With r2SCAN+U shifted to the HSE06 gap, we obtain for AgCoIrF6 [P-31c, No. 163] a static index of refraction (electronic only) of 1.65, a high-frequency dielectric constant ε_∞ of 2.71, a real part of the complex refractive index at 589 nm of 1.67, a birefringence Δn at long wavelengths of 0.041, a Δn(589 nm) of 0.043 and a constringence of 37.